Simulation summary

We ran r2SCAN+rVV10 on ordered BeTe0.75Se0.25 (P-43m, No. 215) and found that its net spin moment is 0.00 Bohr magnetons per atom.
When RbCaAs (P63/mmc, No. 194) is calculated with r2SCAN+rVV10, the net spin moment is 0.00 Bohr magnetons per atom.
We ran r2SCAN+rVV10 on Sn6Te5 (C2/m, No. 12) and found that its net spin moment is 0.00 Bohr magnetons per atom.
When Au4In3Pb3 (P3m1, No. 156) is calculated with r²SCAN, the net spin moment is 0.00 Bohr magnetons per atom.
When Cr4ZnGaC2 (P-6m2, No. 187) is calculated with GGA-PBEsol, the net spin moment is 0.00 Bohr magnetons per atom.
When Ca4MnTe5 (I-4) is calculated with r2SCAN+rVV10 (remark: the magnetic order is undecided), the net spin moment is 0.50 Bohr magnetons per atom.
When SrYScTe4 (P2/m) is calculated with r2SCAN+rVV10, the net spin moment is 0.00 Bohr magnetons per atom.
When Sc4NCl5 (C2/m, No. 12) is calculated with vdW-DF3-opt2, the net spin moment is 0.00 Bohr magnetons per atom.
When CaLaGe3 (Cmcm) is calculated with r²SCAN, the net spin moment is 0.00 Bohr magnetons per atom.
We ran r2SCAN+U on MnInTeO6 (Pc, No. 7) (remark: the magnetic order is undecided) and found that its net spin moment is 0.00 Bohr magnetons per atom.
We ran r2SCAN+rVV10 on Ti2MoZn (P4/mmm, No. 123) and found that its net spin moment is 0.00 Bohr magnetons per atom.
When Sr2Ni (Pnma, No. 62) is calculated with r2SCAN+rVV10 (remark: the magnetic order is undecided), the net spin moment is 0.00 Bohr magnetons per atom.